First-principles data

LAK on r2SCAN geometries run on a-InGaZnO4 (cooling rate 3 K/ps), O atom (bonded to 1 In, 1 Ga and 2 Zn; 2.89 Å from the defect) at an O vacancy holding one H (charge +1; as H on metal; the missing O was bonded to 2 Ga and 1 Zn; nearest metals Ga at 1.7 Å, Zn at 1.8 Å, Ga at 2.1 Å, Zn at 3.6 Å and In at 3.6 Å) (remark: such values missed their lab check; a learned potential made the glass; includes a lasting rearrangement of the glass) finished: ¹⁷O QCC (C_Q) = -1.61 MHz